Simulation summary

Task: estimate the r²SCAN result for Mg_i in Al7BN8 [Cm, monoclinic] (ordered alloy) (remark: the guest may have taken a host atom's site).
Answer: nearest-neighbour Mg–N distance, charge state +1 2.02 Å and nearest-neighbour Mg–N distance, charge state 0 2.06 Å

Q: What does DD-RSH-CAM give for Mg_Si in alpha-Si3N4 (Wyckoff position 6c, coordinated by 4 N at an average distance of 1.73 Å)?
A: The nearest-neighbour Mg–N distance, charge state 0 is 1.90 Å, the Mg displacement from the ideal lattice site, charge state 0 is 0.05 Å, the nearest-neighbour Mg–N distance, charge state -1 is 1.90 Å, the Mg displacement from the ideal lattice site, charge state -1 is 0.08 Å, the nearest-neighbour Mg–N distance, charge state -2 is 1.92 Å and the Mg displacement from the ideal lattice site, charge state -2 is 0.04 Å.

Task: estimate the HSE result for Mg_B in zinc-blende BN.
Answer: nearest-neighbour Mg–N distance, charge state +1 1.83 Å, Mg displacement from the ideal lattice site, charge state +1 0.02 Å, nearest-neighbour Mg–N distance, charge state -1 1.81 Å and Mg displacement from the ideal lattice site, charge state -1 0.00 Å

Q: What does r²SCAN give for interstitial Mg in wurtzite InN [P63mc]?
A: The nearest-neighbour Mg–N distance, charge state +2 is 2.10 Å.

Task: estimate the DD-RSH-CAM result for interstitial Mg in InAl7N8 [Cm] (an ordered alloy) (remark: this charge state isn't settled).
Answer: nearest-neighbour Mg–N distance, charge state +2 1.97 Å and nearest-neighbour Mg–N distance, charge state 0 1.98 Å

Task: estimate the DD-RSH-CAM result for interstitial Mg in Si2CN4 [Aea2] (remark: this charge state isn't settled).
Answer: nearest-neighbour Mg–N distance, charge state -1 2.07 Å, nearest-neighbour Mg–N distance, charge state -2 2.03 Å and nearest-neighbour Mg–N distance, charge state -4 2.20 Å